Q: What does DFT-PBEsol give for a single Bi adatom on a free monolayer of MoS2, with one top S in 16 missing (adsorption only, no surface reaction) (remark: the same calculation in r2SCAN+rVV10 missed its lab check)?
A: The energy released on adsorbing a free atom from vacuum (positive if exothermic) is 3.41 eV.

Q: What does rev-vdW-DF2 give for a single Sn adatom on bare Ge(100), with buckled dimers (p(2×2)) (unreacted with the surface) (remark: the same calculation in r2SCAN+rVV10 missed its lab check; the program warned about an electronic state)?
A: The energy released on adsorbing a free atom from vacuum (positive if exothermic) is 3.10 eV.